[HSE06 on r2SCAN geometries] amorphous Ga-Zn oxide (Ga:Zn = 5:1), Ga atom (neighbours O at 1.82, 1.84, 1.84 and 1.90 Å; H at 2.16 Å; nearest metal Ga at 2.93 Å; 2.16 Å from the defect) at interstitial H (charge 0; as H on metal; nearest metals Zn at 1.9 Å, Ga at 2.2 Å, Ga at 2.8 Å, Ga at 2.9 Å and Ga at 3.0 Å) (remark: a learned potential made the glass; this form is never the stable one in HSE06): net s spin on the atom (in its PAW sphere) = -0.005 electrons, net p spin on the atom (in its PAW sphere) = -0.001 electrons, net d spin on the atom (in its PAW sphere) = 0.011 electrons
[r2SCAN] a-In-Zn-O (cation ratio In:Zn = 1:5), In atom (neighbours O at 2.11, 2.12 and 2.18 Å; nearest metal Zn at 2.85 Å; 1.72 Å from the defect) with the most spin in its sphere at an O vacancy holding one H (charge 0; as H on metal; the missing O was bonded to 1 In and 2 Zn; nearest metals In at 1.7 Å, Zn at 2.2 Å, Zn at 2.5 Å, Zn at 2.6 Å and Zn at 3.1 Å) (remark: a learned potential made the glass; this form is never the stable one in HSE06): net s spin on the atom (in its PAW sphere) = 0.132 electrons, net p spin on the atom (in its PAW sphere) = 0.100 electrons, net d spin on the atom (in its PAW sphere) = -0.001 electrons